First-principles data

Formula, System, Theory, Remark, "Shortest interfacial Si–Mo bond, adsorbate Si to surface Mo [Å]", "Shortest interfacial H–Mo bond, adsorbate H to surface Mo [Å]", Longest intra-adsorbate Si-H bond length [Å]
SiH4 adsorbed on F-precovered Mo(321) with 10.8 F atoms per nm², 1.11 nm² cell, rev-vdW-DF2, "the layer rearranges into a higher form than its reference, and a lower one may exist; an adsorbed state may be short-lived; it may split as it lands", 2.50, 1.82, 1.76